Simulation summary

Compound, System, Theory, Remark, ⁶⁹Ga isotropic hyperfine coupling [MHz], ⁶⁹Ga anisotropic hyperfine parameter b (A∥ = a + 2b) [MHz]
wurtzite gallium(III) nitride, "Zn–Cd defect pair (Zn(Ga)–Cd(Ga)), charge -1, spin 1/2, about C1 symmetry, nucleus: Ga with 4 N at 1.92 to 1.95 Å, 3.54 Å from the atom with the most spin", DD-PBE0 on HSE06 geometries, the isotropic part lacks core polarization, -18.7, 0.35